Simulation summary

With PBEsol, we obtain for rhombohedral K6NbVSe8 (R3, rhombohedral) a directional harmonic mean hole mass ⟨1/mh*⟩⁻¹ of 1.077 mₑ.
Calculations on monoclinic In2AlPAs2 (Cm, monoclinic) (4 GPa) with MS2 yield a directional harmonic mean hole mass ⟨1/mh*⟩⁻¹ of 0.189 mₑ.
With r²SCAN, we obtain for alpha-SnCN2H5I3 (Amm2, orthorhombic) (+1.5% axial strain in the [010] direction) a directional harmonic mean hole mass ⟨1/mh*⟩⁻¹ of 0.106 mₑ, an energy relative to the unstrained structure of 0.218 meV/atom and a σ_uniaxial (tensile > 0) of -0.114 GPa.
Calculations on monoclinic MgZn4O5 (Cm, monoclinic) ((100) plane strained biaxially by -3.6%, remaining dimensions unchanged) with PBE yield a directional harmonic mean hole mass ⟨1/mh*⟩⁻¹ of 0.590 mₑ, an energy relative to the unstrained structure of 31.77 meV/atom and a half-trace of the in-plane stress tensor (compression negative) of -11.95 GPa.
Calculations on trigonal ScGaAl2N4 (P3m1, trigonal) with PBEsol yield a directional harmonic mean hole mass ⟨1/mh*⟩⁻¹ of 0.839 mₑ.
With PBEsol, we obtain for monoclinic Mg2SnGeN4 (Pc, monoclinic) (+2% axial strain in the [001] direction) a directional harmonic mean hole mass ⟨1/mh*⟩⁻¹ of 0.490 mₑ, an energy relative to the unstrained structure of 2.815 meV/atom and a σ_uniaxial (tensile > 0) of 3.653 GPa.
With PBE, we obtain for orthorhombic BiInS2Te (Imm2, orthorhombic) a directional harmonic mean hole mass ⟨1/mh*⟩⁻¹ of 1.313 mₑ.
With vdW-DF-cx, we obtain for monoclinic TaIrO4 (P21/c, monoclinic) (remark: doubtful: the gap is so narrow that the bands may be inverted) a directional harmonic mean hole mass ⟨1/mh*⟩⁻¹ of 1.056 mₑ.
With PBE, we obtain for CaMgAsI (Pmm2) (remark: doubtful) a directional harmonic mean hole mass ⟨1/mh*⟩⁻¹ of 1.952 mₑ.
Calculations on Sr2TiSnO6 (I4/m) (+2.4% biaxial strain in the (001) plane) with PBEsol (remark: doubtful) yield a directional harmonic mean hole mass ⟨1/mh*⟩⁻¹ of 1.605 mₑ.
Calculations on trigonal InGaSSe (P3m1, trigonal) (-1.5% isotropic strain within the (0001) plane) with PBE+D3(BJ) yield a directional harmonic mean hole mass ⟨1/mh*⟩⁻¹ of 0.303 mₑ, an energy relative to the unstrained structure of 3.940 meV/atom and a half-trace of the in-plane stress tensor (compression negative) of -1.575 GPa.
Calculations on NaNbSe2 (P63/mmc) (+2.4% biaxial strain in the (0001) plane, other dimensions held) with PBEsol yield a directional harmonic mean hole mass ⟨1/mh*⟩⁻¹ of 0.733 mₑ, an energy relative to the unstrained structure of 11.50 meV/atom and a half-trace of the in-plane stress tensor (compression negative) of 3.945 GPa.
Calculations on rhombohedral SrMgOS (R3m, rhombohedral) (16 GPa) with PBE yield a directional harmonic mean hole mass ⟨1/mh*⟩⁻¹ of 0.621 mₑ.
With PBE, we obtain for InPS4 (I-4) a directional harmonic mean hole mass ⟨1/mh*⟩⁻¹ of 0.936 mₑ.
Calculations on rhombohedral AuCu3O2 (R-3m, rhombohedral) (2.5 GPa) with PBE+D3(BJ) (remark: doubtful: it relaxed to a cell whose proportions differ from the given one's by over 8%) yield a directional harmonic mean hole mass ⟨1/mh*⟩⁻¹ of 0.413 mₑ.
With PBE, we obtain for orthorhombic ZrGeSi2O8 (Imm2, orthorhombic) a directional harmonic mean hole mass ⟨1/mh*⟩⁻¹ of 1.688 mₑ.
Calculations on rhombohedral InAlO3 (R32, rhombohedral) (-2.25% isotropic strain within the (11-20) plane) with PBE+D3(BJ) (remark: doubtful) yield a directional harmonic mean hole mass ⟨1/mh*⟩⁻¹ of 1.329 mₑ.
Calculations on tetragonal Hf2ZrTiO8 (P-42m, tetragonal) (-0.5% isotropic strain within the (001) plane) with LDA (remark: doubtful) yield a directional harmonic mean hole mass ⟨1/mh*⟩⁻¹ of 2.304 mₑ.
Calculations on GaAl5N6 (Pm) with PBE (remark: doubtful) yield a directional harmonic mean hole mass ⟨1/mh*⟩⁻¹ of 0.650 mₑ.
Calculations on cubic CaHfO3 (6 GPa) with PBE (remark: doubtful) yield a directional harmonic mean hole mass ⟨1/mh*⟩⁻¹ of 1.273 mₑ.
With r²SCAN+rVV10, we obtain for tetragonal TaSbO5 (I4mm, tetragonal) (8 GPa) (remark: doubtful) a directional harmonic mean hole mass ⟨1/mh*⟩⁻¹ of 1.431 mₑ.
Calculations on trigonal CsMgBiH6 (P3m1, trigonal) with r²SCAN yield a directional harmonic mean hole mass ⟨1/mh*⟩⁻¹ of 1.950 mₑ.
Calculations on tetragonal Hf3ZrO8 (P-4m2, tetragonal) with RPBE (remark: doubtful) yield a directional harmonic mean hole mass ⟨1/mh*⟩⁻¹ of 1.298 mₑ.
With PBE, we obtain for InAl4P5 (R3m) (-3% uniaxial strain along [0001], other dimensions held) a directional harmonic mean hole mass ⟨1/mh*⟩⁻¹ of 0.388 mₑ, an energy relative to the unstrained structure of 9.802 meV/atom and a σ_uniaxial (tensile > 0) of -4.817 GPa.